First-principles data

formula & space group & case & method & remark & strain along the (001) plane normal [%] \\
\hline
intermetallic Mn$_{5}$ZnGa$_{4}$ & P4/mmm & +2.4% biaxial strain in the (001) plane & DFT (PBEsol) & - & -3.203 \\
intermetallic CoAu$_{5}$ & P4/mmm & +0.75% biaxial strain in the (001) plane & DFT (PBEsol) & - & -1.204 \\
BeAg2SnSe4 & I-42m & +2% biaxial strain in the (001) plane & DFT (r2SCAN) & - & -2.276 \\
intermetallic Ru$_{2}$Ir$_{9}$Co & P4/mmm & -2.4% biaxial strain in the (001) plane & DFT (PBEsol) & - & 1.970 \\
CuAu-ordered In$_{0.5}$Ga$_{0.5}$P & P$\bar{4}$m2 & -2.4% biaxial strain in the (001) plane & DFT (PBEsol) & - & 2.350 \\
lanthanum cobalt germanide (LaCoGe$_{3}$) & I4mm & -1% biaxial strain in the (001) plane & DFT (r2SCAN) & - & 0.686 \\
intermetallic Ir$_{5}$CuAl$_{4}$ & P4/mmm & -1% biaxial strain in the (001) plane & DFT (r2SCAN) & - & 0.899 \\
HfFeBC & P4/nmm & +4.5% biaxial strain in the (001) plane & DFT (PBEsol) & not the ground state & -2.562 \\
RbAu$_{2}$PSe$_{4}$ & I222 & +1.5% biaxial strain in the (001) plane & hybrid DFT (HSE06) & - & -1.116 \\
rubidium potassium cadmium oxide (RbKCdO$_{2}$) & I4mm & -3% biaxial strain in the (001) plane & hybrid DFT (HSE06) & - & 1.936 \\
intermetallic Fe$_{5}$CoNi$_{2}$ & I4/mmm & +2% biaxial strain in the (001) plane & DFT (PBEsol) & - & -2.215 \\
ordered CdGe$_{0.5}$Si$_{0.5}$N$_{2}$ & I$\bar{4}$2m & +3% biaxial strain in the (001) plane & DFT (r2SCAN) & - & -2.648 \\
sodium gold carbide (NaAuC$_{2}$) & P4/mmm & +2% biaxial strain in the (001) plane & hybrid DFT (HSE06) & - & -0.025 \\
RuRhCo2Al4 & I4/mmm & +0.75% biaxial strain in the (001) plane & DFT (r2SCAN) & - & -0.471 \\
intermetallic Fe$_{4}$CoGa$_{5}$ & P4/mmm & +1% biaxial strain in the (001) plane & DFT (PBEsol) & - & -1.129 \\
C$_{17}$H$_{15}$NO$_{4}$ & P1 & -2% biaxial strain in the (001) plane & rVV10 & - & 3.200 \\
intermetallic ZrPt$_{6}$Ag & P4/mmm & +1.2% biaxial strain in the (001) plane & DFT (r2SCAN) & - & -1.494 \\
intermetallic SrMgAg$_{5}$ & I$\bar{4}$m2 & -0.5% biaxial strain in the (001) plane & DFT (r2SCAN) & - & 0.382 \\
ordered Hf$_{0.5}$Ti$_{0.5}$O$_{2}$ & P$\bar{4}$2$_{1}$m & +0.8% biaxial strain in the (001) plane & DFT (PBEsol) & - & -0.480 \\
intermetallic Mn$_{2}$FeAl$_{3}$ & P4/mmm & -2% biaxial strain in the (001) plane & DFT (PBEsol) & - & 2.786 \\
intermetallic Ti$_{2}$Cu$_{3}$ & I4/mmm & -0.5% biaxial strain in the (001) plane & DFT (PBEsol) & - & 0.718 \\
LaRhPdSbAs & P4/nmm & -1.5% biaxial strain in the (001) plane & DFT (r2SCAN) & - & 1.544 \\
ordered Ge$_{0.875}$Si$_{0.125}$ & P$\bar{4}$m2 & -0.8% biaxial strain in the (001) plane & DFT (r2SCAN) & - & 0.580 \\
palladium germanide (Pd$_{2}$Ge) & P4/nmm & -2.4% biaxial strain in the (001) plane & DFT (r2SCAN) & - & 2.027 \\